1. Cd1 Ce1 Zn1 (space group P-62m): DFT-PBEsol N(E) within ~0.2 eV of EF 3.125 states/eV per atom, DOS spin polarization near EF 65.85 %, largest on-site spin moment 0.471 μ_B
2. CaAg2PbSSe3 (space group P1), at 0.5 GPa: DFT (r2SCAN) N(E) within ~0.2 eV of EF 0.460 states/eV per atom